Relaxed structures from a DFT study of these cases:
- N on O's site with added H near the interface of amorphous SiO2 on β-Ga2O3(-201)
- N on O's site near the interface of amorphous SiO2 on β-Ga2O3(-201)

They can include metastable forms and reference structures, such as a clean host or a free molecule. Learned potentials proposed many of the starting structures, and made any amorphous part.

A periodic cell (Ga60HNO155Si33, charge +1, net moment 1 μB), relaxed in HSE06:
250
Lattice="10.5862 0 0 0.3246 10.5813 0 0 0 27.0751" pbc="T T T"
Ga 4.098 6.836 0.302
Ga 7.989 0.602 0.36
Ga 10.253 2.907 0.651
Ga 1.749 4.772 0.69
O 9.767 1.128 0.844
O 3.498 5.175 0.848
O 5.812 7.184 0.917
O 8.041 9.41 0.9
O 1.413 3.041 1.125
O 8.972 6.555 1.055
O 2.06 0.332 1.218
Ga 6.372 8.848 1.316
O 10.76 8.898 1.269
O 6.937 1.644 1.409
O 3.033 8.002 1.389
O 4.104 2.389 1.486
O 6.281 4.488 1.472
O 5.129 10.116 1.53
O 9.06 3.876 1.582
O 0.829 5.982 1.702
Ga 4.545 4.097 2.214
Ga 0.138 0.091 2.272
Ga 5.307 1.223 2.325
Ga 7.429 3.244 2.289
Ga 6.567 6.116 2.339
Ga 9.027 8.469 2.269
Ga 2.463 2.104 2.407
Ga 1.478 7.553 2.423
Ga 3.514 9.617 2.409
Ga 9.682 5.473 2.536
O 7.19 8.019 2.977
O 0.772 1.531 3.313
O 1.698 9.315 3.334
O 9.513 10.066 3.26
O 2.966 3.688 3.401
O 5.062 5.689 3.391
O 10.029 7.297 3.42
O 3.463 0.75 3.461
O 5.774 2.88 3.455
O 7.946 5.344 3.455
O 6.342 0.117 3.639
O 8.518 2.297 3.655
O 10.702 4.391 3.745
O 4.518 8.551 3.685
O 2.296 6.552 3.812
Ga 8.013 0.624 4.136
Ga 10.216 2.691 4.195
Ga 1.831 4.826 4.228
Ga 6.177 9.058 4.246
Ga 4.029 6.882 4.257
Ga 1.553 9.407 5.218
Ga 3.403 0.936 5.298
Ga 5.588 3.079 5.258
Ga 7.772 5.22 5.29
Ga 9.941 7.303 5.277
O 5.082 1.409 5.874
O 7.274 3.553 5.867
O 9.457 5.645 5.901
O 1.009 7.784 5.896
O 3.215 9.839 5.858
O 0.07 0.015 6.035
O 7.886 0.715 6.028
O 6.587 6.409 6.034
O 8.747 8.495 6.018
O 2.253 2.131 6.099
O 10.088 2.799 6.075
O 4.438 4.248 6.088
O 1.675 4.907 6.1
O 3.847 7.026 6.106
O 6.025 9.162 6.076
Ga 9.384 10.05 6.957
Ga 6.087 0.364 7.104
Ga 0.696 1.556 7.092
Ga 8.294 2.461 7.065
Ga 2.892 3.664 7.11
Ga 10.505 4.532 7.1
Ga 5.052 5.785 7.09
Ga 2.09 6.652 7.071
Ga 7.199 7.915 7.092
Ga 4.237 8.797 7.11
O 9.49 1.209 8.086
O 3.267 5.41 8.119
O 0.541 6.079 8.123
O 5.44 7.55 8.087
O 2.676 8.191 8.107
O 7.612 9.681 8.07
O 4.863 10.349 8.123
O 6.763 1.877 8.158
O 1.089 3.311 8.164
O 8.944 3.947 8.169
O 1.702 0.478 8.335
O 6.091 4.728 8.323
O 8.252 6.819 8.298
O 3.911 2.614 8.379
O 10.349 9.006 8.37
Ga 9.944 7.237 8.838
Ga 7.768 5.15 8.905
Ga 1.547 9.383 8.874
Ga 3.382 0.946 8.963
Ga 5.588 3.072 8.956
H 9.669 9.709 9.429
Ga 9.316 1.443 9.919
Ga 5.249 7.655 9.944
Ga 7.346 9.795 9.912
Ga 0.956 3.412 10.04
Ga 3.112 5.521 9.968
O 9.215 10.173 10.233
O 6.976 8.073 10.382
O 4.797 5.969 10.476
O 0.415 1.747 10.56
O 2.624 3.88 10.618
O 9.83 7.298 10.694
O 4.179 8.911 10.68
O 1.292 9.409 10.707
O 3.163 1.139 10.783
O 5.584 3.244 10.816
O 7.655 5.228 10.778
O 2.021 6.767 10.78
O 6.001 0.325 10.863
O 10.368 4.55 10.97
N 8.179 2.387 11.111
Ga 7.963 7.022 11.599
Ga 0.49 6.161 11.695
Ga 2.709 8.361 11.742
Ga 10.261 9.127 11.71
Ga 5.734 4.925 11.795
Ga 1.472 0.715 11.887
Ga 6.467 1.831 11.98
Ga 3.573 2.791 11.991
Ga 8.749 4.08 11.972
Ga 4.649 10.457 11.959
O 8.598 8.694 12.384
O 10.348 0.169 12.637
O 6.351 6.483 12.623
O 2.914 10.008 12.671
O 4.795 1.582 12.771
O 4.2 4.409 12.833
O 1.938 2.306 12.908
O 0.668 7.857 12.868
O 1.412 5.169 13.033
O 8.96 5.951 12.953
O 3.624 7.278 13.026
O 6.97 3.725 13.191
O 5.653 9.365 13.188
O 7.506 0.713 13.398
O 9.691 2.997 13.351
Ga 7.425 9.496 13.51
Ga 9.231 1.238 13.555
Ga 3.1 5.66 13.588
Ga 0.843 3.536 13.706
Ga 5.359 7.625 13.72
Si 8.401 6.581 14.417
Si 0.538 7.883 14.5
O 7.382 7.86 14.498
Si 6.967 3.912 14.83
O 0.828 9.403 14.957
O 1.637 6.876 15.101
O 9.748 7.248 15.06
O 7.789 5.278 15.184
O 0.737 4.177 15.421
O 4.838 7.236 15.414
O 9.341 0.588 15.515
O 7.642 2.579 15.514
O 5.492 4.005 15.511
O 3.127 5.163 15.628
Si 1.486 5.482 15.944
Si 0.54 10.485 16.105
O 1.211 1.156 16.302
Si 8.096 1.328 16.407
O 3.248 2.823 16.439
Si 4.175 4.135 16.414
Si 4.872 8.046 16.764
O 3.931 9.393 16.821
O 6.925 0.323 16.864
O 6.404 8.488 17.128
Si 2.16 2.031 17.325
O 0.928 5.888 17.372
O 0.434 9.63 17.442
O 8.924 1.743 17.704
O 4.469 4.623 17.929
O 4.269 7.186 18.015
Si 6.778 9.786 17.998
O 3.078 1.08 18.218
O 8.079 4.138 18.192
O 1.309 2.95 18.348
Si 3.831 10.126 18.275
O 9.139 6.413 18.712
Si 4.868 5.938 18.829
O 6.472 6.132 18.826
Si 10.757 6.266 18.753
O 5.388 10.137 18.804
Si 8.452 2.733 18.884
Si 0.979 9.233 18.928
O 8.011 9.531 19.017
Si 7.893 5.46 19.115
O 2.567 9.479 19.088
O 0.75 7.676 19.229
O 7.091 2.168 19.556
Si 0.631 3.461 19.744
O 0.553 5.073 19.753
O 9.726 2.842 19.857
O 10.55 10.099 19.853
O 4.294 5.911 20.336
Si 9.003 9.79 20.284
O 7.897 4.958 20.647
O 8.094 0.438 21.126
Si 6.936 1.544 21.058
O 1.409 3.064 21.071
O 5.482 0.88 21.27
O 9.107 8.543 21.307
O 3.313 10.28 21.719
Si 4.389 5.595 21.943
Si 7.291 4.346 22.026
O 7.313 2.729 22.078
Si 4.134 0.813 22.164
O 3.542 2.294 22.18
O 5.731 4.726 22.155
O 3.034 4.796 22.347
Si 2.344 3.338 22.354
O 0.887 8.79 22.534
Si 9.83 8.644 22.765
Si 2.164 9.78 22.816
O 4.516 6.878 22.922
O 8.256 4.912 23.177
O 1.194 0.59 23.288
O 9.281 9.988 23.499
O 9.327 7.33 23.563
O 4.56 0.5 23.688
O 1.472 3.096 23.722
O 3.06 9.193 24.018
Si 8.267 6.22 24.127
O 6.736 6.655 24.241
Si 0.919 1.719 24.384
Si 5.221 7.179 24.384
Si 4.398 9.892 24.645
O 9.926 1.597 24.721
O 5.515 8.758 24.67
Si 8.996 0.243 24.879
O 7.679 0.73 25.643
O 8.709 5.808 25.607
O 4.29 6.66 25.581
O 1.656 1.421 25.81
O 9.922 9.713 25.917
O 4.069 10.477 26.119
O 0.225 7.236 26.31
O 1.797 9.371 26.331
Si 2.248 0.168 26.662
O 10.699 4.643 26.718
Si 0.363 8.785 26.693
Si 9.779 6.049 26.766

A periodic cell (Ga60HNO155Si33), relaxed in HSE06:
250
Lattice="10.5862 0 0 0.3246 10.5813 0 0 0 27.0751" pbc="T T T"
Ga 4.096 6.849 0.315
Ga 7.988 0.609 0.377
Ga 10.255 2.907 0.676
Ga 1.748 4.778 0.703
O 9.771 1.126 0.843
O 3.5 5.18 0.838
O 5.814 7.193 0.918
O 8.038 9.415 0.906
O 1.423 3.038 1.114
O 8.961 6.549 1.056
O 2.066 0.333 1.216
Ga 6.369 8.855 1.341
O 10.755 8.901 1.272
O 6.931 1.657 1.408
O 3.028 8.014 1.39
O 4.109 2.393 1.491
O 6.283 4.489 1.474
O 5.128 10.127 1.538
O 9.056 3.879 1.589
O 0.82 5.997 1.692
Ga 4.548 4.103 2.222
Ga 0.139 0.093 2.29
Ga 5.311 1.229 2.345
Ga 7.429 3.246 2.311
Ga 6.57 6.117 2.34
Ga 9.022 8.482 2.288
Ga 2.467 2.111 2.414
Ga 1.472 7.562 2.435
Ga 3.514 9.626 2.426
Ga 9.677 5.481 2.55
O 7.19 8.022 2.982
O 0.771 1.547 3.304
O 1.695 9.328 3.335
O 9.512 10.074 3.266
O 2.962 3.702 3.392
O 5.059 5.697 3.382
O 10.024 7.303 3.421
O 3.466 0.759 3.467
O 5.774 2.885 3.464
O 7.94 5.339 3.458
O 6.362 0.115 3.641
O 8.525 2.285 3.658
O 10.708 4.388 3.733
O 4.53 8.551 3.677
O 2.309 6.545 3.788
Ga 8.025 0.619 4.189
Ga 10.215 2.695 4.215
Ga 1.829 4.832 4.238
Ga 4.031 6.889 4.264
Ga 6.181 9.066 4.264
Ga 1.53 9.429 5.237
Ga 3.395 0.943 5.315
Ga 5.59 3.08 5.275
Ga 7.766 5.228 5.303
Ga 9.924 7.333 5.293
O 1.022 7.774 5.848
O 3.208 9.841 5.845
O 5.08 1.408 5.871
O 7.276 3.556 5.866
O 9.456 5.659 5.886
O 0.042 0.044 6.017
O 6.575 6.423 6.023
O 8.721 8.528 5.995
O 7.881 0.729 6.064
O 2.231 2.143 6.082
O 10.078 2.816 6.083
O 4.428 4.254 6.083
O 1.667 4.918 6.098
O 3.84 7.034 6.104
O 6.01 9.173 6.083
Ga 6.083 0.375 7.133
Ga 0.673 1.564 7.102
Ga 8.288 2.465 7.101
Ga 2.867 3.676 7.101
Ga 10.488 4.551 7.113
Ga 5.037 5.803 7.087
Ga 2.07 6.673 7.085
Ga 7.192 7.939 7.09
Ga 4.223 8.807 7.121
Ga 9.384 10.057 7.053
O 9.489 1.22 8.116
O 3.261 5.419 8.113
O 0.526 6.087 8.12
O 5.44 7.561 8.087
O 2.673 8.205 8.104
O 7.608 9.692 8.081
O 4.842 10.364 8.107
O 6.726 1.915 8.156
O 1.075 3.318 8.164
O 8.918 3.984 8.151
O 10.413 8.947 8.24
O 1.693 0.481 8.322
O 6.074 4.746 8.315
O 8.245 6.842 8.28
O 3.871 2.614 8.355
Ga 9.936 7.284 8.828
Ga 5.526 3.1 8.938
Ga 7.751 5.188 8.893
Ga 1.504 9.39 8.865
Ga 3.363 0.942 8.963
Ga 5.278 7.669 9.949
Ga 9.376 1.303 10.002
Ga 0.962 3.397 10.044
Ga 3.123 5.522 9.966
Ga 7.466 9.783 9.951
H 7.657 2.851 10.222
O 7.002 8.065 10.406
O 9.194 10.182 10.397
O 4.808 5.98 10.474
O 0.472 1.726 10.584
O 2.632 3.88 10.61
O 9.828 7.274 10.681
O 4.193 8.906 10.683
O 1.323 9.398 10.7
O 6.009 0.295 10.84
O 3.195 1.138 10.78
O 5.51 3.246 10.802
O 7.646 5.217 10.768
O 2.032 6.756 10.78
N 8.16 2.423 10.988
O 10.379 4.534 10.972
Ga 7.987 6.996 11.6
Ga 10.232 9.154 11.62
Ga 0.491 6.162 11.683
Ga 2.706 8.366 11.734
Ga 5.744 4.922 11.781
Ga 1.513 0.709 11.909
Ga 6.51 1.783 11.947
Ga 4.689 10.441 11.94
Ga 3.629 2.781 11.958
Ga 8.771 4.03 11.96
O 8.659 8.605 12.466
O 6.368 6.46 12.639
O 10.411 0.139 12.669
O 2.957 10.004 12.675
O 4.842 1.568 12.762
O 4.22 4.405 12.835
O 0.692 7.848 12.839
O 1.991 2.305 12.915
O 8.97 5.905 12.949
O 1.415 5.16 13.027
O 3.638 7.279 13.021
O 6.989 3.701 13.179
O 5.682 9.351 13.192
O 9.716 2.972 13.348
O 7.54 0.684 13.377
Ga 9.262 1.212 13.517
Ga 3.105 5.656 13.546
Ga 7.457 9.461 13.502
Ga 0.867 3.518 13.688
Ga 5.373 7.613 13.718
Si 8.407 6.56 14.4
O 7.378 7.831 14.526
Si 0.545 7.865 14.462
Si 6.978 3.893 14.812
O 9.76 7.224 15.038
O 0.843 9.373 14.964
O 1.644 6.863 15.084
O 7.802 5.254 15.181
O 0.758 4.155 15.414
O 4.836 7.234 15.417
O 9.348 0.564 15.518
O 7.644 2.561 15.51
O 5.505 3.99 15.508
O 3.138 5.154 15.632
Si 1.497 5.471 15.921
Si 0.548 10.466 16.092
O 1.22 1.139 16.293
Si 8.105 1.31 16.392
O 3.264 2.807 16.444
Si 4.185 4.125 16.402
Si 4.871 8.039 16.764
O 3.933 9.389 16.828
O 6.932 0.311 16.866
O 6.401 8.478 17.145
Si 2.162 2.02 17.312
O 0.929 5.877 17.354
O 0.442 9.633 17.446
O 8.92 1.731 17.7
O 4.483 4.612 17.923
O 4.268 7.18 18.018
Si 6.779 9.782 17.999
O 3.066 1.071 18.227
O 8.072 4.129 18.191
O 1.308 2.939 18.338
Si 3.833 10.121 18.279
Si 10.761 6.257 18.729
O 9.141 6.404 18.701
Si 4.871 5.928 18.82
O 6.474 6.128 18.833
O 5.39 10.142 18.809
Si 8.448 2.723 18.874
Si 0.985 9.223 18.923
O 8.01 9.527 19.026
Si 7.895 5.455 19.109
O 2.574 9.464 19.096
O 0.751 7.664 19.218
O 7.09 2.161 19.559
Si 0.628 3.454 19.728
O 0.551 5.066 19.736
O 9.723 2.836 19.848
O 10.559 10.082 19.859
O 4.297 5.898 20.331
Si 9.009 9.784 20.284
O 7.905 4.958 20.645
O 8.111 0.439 21.127
Si 6.947 1.538 21.061
O 1.399 3.065 21.063
O 5.498 0.864 21.29
O 9.104 8.541 21.314
O 3.322 10.266 21.718
Si 4.393 5.585 21.937
Si 7.299 4.345 22.022
O 3.543 2.287 22.143
O 7.323 2.727 22.078
Si 4.135 0.806 22.162
O 5.737 4.718 22.151
Si 2.345 3.329 22.34
O 3.039 4.785 22.342
O 0.886 8.784 22.536
Si 9.827 8.644 22.771
Si 2.165 9.772 22.813
O 4.518 6.866 22.919
O 8.26 4.912 23.176
O 1.198 0.587 23.272
O 9.281 9.989 23.504
O 9.324 7.329 23.568
O 4.532 0.519 23.698
O 1.485 3.084 23.714
O 3.057 9.186 24.017
Si 8.269 6.216 24.135
O 6.735 6.646 24.245
Si 0.933 1.708 24.381
Si 5.224 7.182 24.379
O 5.527 8.767 24.62
Si 4.396 9.887 24.642
O 9.941 1.588 24.721
Si 9.002 0.242 24.89
O 8.714 5.801 25.61
O 4.293 6.692 25.585
O 7.689 0.737 25.651
O 1.685 1.404 25.794
O 9.921 9.704 25.917
O 4.077 10.445 26.126
O 10.804 7.235 26.311
O 1.792 9.367 26.329
Si 2.256 0.154 26.668
O 10.699 4.64 26.723
Si 0.36 8.781 26.703
Si 9.78 6.043 26.779

A periodic cell (Ga60HNO155Si33), relaxed in HSE06:
250
Lattice="10.5862 0 0 0.3246 10.5813 0 0 0 27.0751" pbc="T T T"
Ga 4.088 6.854 0.307
Ga 7.982 0.614 0.366
Ga 10.246 2.915 0.66
Ga 1.742 4.782 0.693
O 9.763 1.135 0.84
O 3.493 5.186 0.834
O 5.805 7.198 0.916
O 8.031 9.421 0.897
O 1.41 3.048 1.116
O 8.962 6.566 1.054
O 2.056 0.344 1.218
Ga 6.363 8.86 1.33
O 10.751 8.911 1.266
O 6.923 1.66 1.399
O 3.019 8.019 1.383
O 4.097 2.397 1.483
O 6.274 4.496 1.466
O 5.12 10.128 1.534
O 9.047 3.887 1.576
O 0.813 6 1.685
Ga 4.538 4.107 2.211
Ga 0.131 0.099 2.28
Ga 5.301 1.232 2.333
Ga 7.421 3.251 2.296
Ga 6.559 6.123 2.336
Ga 9.017 8.48 2.273
Ga 2.456 2.114 2.409
Ga 1.463 7.566 2.426
Ga 3.505 9.63 2.42
Ga 9.67 5.485 2.54
O 7.184 8.025 2.974
O 0.763 1.548 3.304
O 1.687 9.329 3.331
O 9.505 10.075 3.256
O 5.765 2.889 3.449
O 2.956 3.703 3.391
O 7.933 5.344 3.449
O 5.05 5.698 3.381
O 10.021 7.305 3.414
O 3.457 0.762 3.461
O 6.35 0.119 3.633
O 8.514 2.291 3.647
O 10.697 4.392 3.727
O 4.52 8.555 3.672
O 2.299 6.549 3.782
Ga 8.015 0.622 4.169
Ga 10.205 2.699 4.204
Ga 1.819 4.836 4.229
Ga 4.02 6.893 4.254
Ga 6.174 9.067 4.253
Ga 1.522 9.427 5.228
Ga 3.383 0.946 5.306
Ga 5.576 3.084 5.255
Ga 7.755 5.231 5.292
Ga 9.921 7.324 5.282
O 1.014 7.773 5.846
O 3.196 9.845 5.84
O 5.069 1.415 5.861
O 7.262 3.559 5.855
O 9.444 5.654 5.881
O 0.038 0.041 6.019
O 7.874 0.722 6.044
O 6.563 6.436 5.996
O 8.715 8.517 5.98
O 2.217 2.145 6.07
O 10.065 2.814 6.073
O 4.423 4.254 6.084
O 1.654 4.921 6.092
O 3.825 7.039 6.097
O 6 9.174 6.073
Ga 9.376 10.044 7.03
Ga 6.072 0.363 7.11
Ga 0.667 1.566 7.095
Ga 8.281 2.463 7.074
Ga 2.846 3.682 7.087
Ga 10.473 4.55 7.112
Ga 5.027 5.821 7.066
Ga 2.058 6.675 7.089
Ga 7.189 7.927 7.076
Ga 4.21 8.813 7.117
O 7.605 9.673 8.048
O 9.466 1.219 8.099
O 6.721 1.905 8.132
O 3.25 5.418 8.112
O 0.514 6.085 8.116
O 5.427 7.565 8.081
O 2.661 8.211 8.104
O 4.824 10.372 8.09
O 1.059 3.314 8.158
O 8.911 3.967 8.152
O 10.401 8.942 8.234
O 1.682 0.492 8.33
O 3.854 2.619 8.333
O 6.088 4.784 8.275
O 8.24 6.825 8.279
Ga 5.527 3.138 8.815
Ga 9.927 7.279 8.834
Ga 7.759 5.168 8.918
Ga 1.488 9.398 8.858
Ga 3.358 0.952 8.964
Ga 5.263 7.635 9.946
Ga 7.475 9.716 9.909
Ga 9.302 1.325 9.96
Ga 0.922 3.39 10.042
Ga 3.105 5.495 9.97
O 6.994 8.022 10.389
O 9.178 10.168 10.369
O 4.791 5.951 10.478
O 0.417 1.722 10.585
O 2.6 3.854 10.611
O 5.946 0.237 10.698
O 5.495 3.3 10.682
O 9.812 7.279 10.691
O 4.19 8.872 10.705
O 1.316 9.399 10.698
O 3.188 1.134 10.791
O 7.622 5.194 10.791
O 2.004 6.733 10.77
O 10.327 4.538 10.935
N 8.239 2.219 11.299
Ga 6.384 1.864 11.485
Ga 7.966 6.994 11.629
Ga 10.216 9.14 11.616
Ga 0.468 6.135 11.689
Ga 2.672 8.343 11.726
Ga 5.736 4.926 11.824
Ga 1.466 0.679 11.922
Ga 4.689 10.403 11.925
Ga 3.567 2.76 11.981
Ga 8.723 4.042 11.975
O 8.621 8.625 12.456
O 6.328 6.505 12.628
O 10.336 0.138 12.664
O 4.954 1.567 12.668
O 2.955 9.993 12.669
O 4.192 4.376 12.827
O 0.697 7.846 12.834
Ga 9.07 1.407 12.853
O 1.971 2.269 12.94
O 1.393 5.11 13.014
O 8.963 5.926 12.961
O 3.599 7.243 13.003
O 6.972 3.803 13.21
O 5.707 9.349 13.22
O 9.695 3.056 13.394
Ga 3.064 5.627 13.567
Ga 7.476 9.31 13.645
O 7.548 0.549 13.722
Ga 0.844 3.486 13.75
Ga 5.296 7.614 13.703
H 6.728 1.06 13.835
Si 8.472 6.512 14.458
Si 0.595 7.871 14.468
O 7.407 7.739 14.607
Si 7.02 3.89 14.85
O 1.689 6.825 15.044
O 0.911 9.363 14.966
O 9.819 7.213 15.053
O 7.896 5.211 15.248
O 4.809 7.292 15.414
O 7.646 2.518 15.498
O 5.538 4 15.54
O 0.797 4.156 15.461
O 9.334 0.395 15.707
O 3.174 5.144 15.664
Si 1.535 5.475 15.957
Si 0.558 10.429 16.125
O 1.231 1.122 16.321
Si 8.15 1.275 16.408
Si 4.217 4.111 16.44
O 3.294 2.793 16.483
Si 4.868 8.072 16.778
O 6.897 0.363 16.905
O 3.932 9.417 16.872
O 6.399 8.512 17.143
Si 2.165 2.005 17.334
O 0.964 5.939 17.369
O 0.597 9.535 17.456
O 8.907 1.783 17.724
O 4.522 4.614 17.953
O 4.276 7.178 18.011
Si 6.783 9.81 18.013
O 8.073 4.18 18.207
O 3.055 1.072 18.281
O 1.308 2.942 18.345
Si 3.847 10.129 18.336
O 9.175 6.436 18.728
Si 4.897 5.947 18.831
O 6.496 6.184 18.849
Si 0.209 6.276 18.763
Si 8.437 2.769 18.887
O 5.406 10.146 18.852
Si 1.049 9.2 18.966
O 8.03 9.538 19.018
Si 7.915 5.501 19.128
O 2.633 9.444 19.188
O 0.801 7.652 19.312
O 7.075 2.222 19.582
Si 0.631 3.453 19.735
O 0.58 5.064 19.742
O 10.587 10.092 19.839
O 9.713 2.871 19.866
O 4.319 5.919 20.339
Si 9.036 9.811 20.266
O 7.911 4.998 20.664
O 8.14 0.475 21.099
Si 6.967 1.568 21.07
O 1.408 3.059 21.07
O 5.526 0.885 21.321
O 9.118 8.575 21.309
O 3.343 10.295 21.741
Si 4.403 5.601 21.942
Si 7.31 4.367 22.034
O 7.348 2.749 22.098
Si 4.158 0.832 22.183
O 3.561 2.311 22.164
O 5.745 4.733 22.169
Si 2.353 3.346 22.341
O 3.043 4.804 22.337
O 0.898 8.811 22.541
Si 9.837 8.674 22.765
Si 2.178 9.797 22.82
O 4.521 6.885 22.923
O 8.272 4.937 23.187
O 1.203 0.608 23.283
O 9.291 10.021 23.496
O 9.329 7.363 23.568
O 4.547 0.542 23.722
O 1.492 3.108 23.719
O 3.064 9.208 24.029
Si 8.275 6.247 24.133
O 6.74 6.673 24.244
Si 0.939 1.733 24.385
Si 5.226 7.199 24.381
O 5.527 8.781 24.644
O 9.948 1.612 24.734
Si 4.401 9.907 24.655
Si 9.006 0.264 24.884
O 7.689 0.756 25.644
O 8.713 5.833 25.611
O 4.293 6.695 25.582
O 1.688 1.431 25.802
O 9.914 9.716 25.912
O 4.077 10.464 26.139
O 0.227 7.248 26.311
O 1.788 9.39 26.325
Si 2.253 0.174 26.668
O 10.694 4.651 26.714
Si 0.359 8.797 26.694
Si 9.783 6.061 26.775
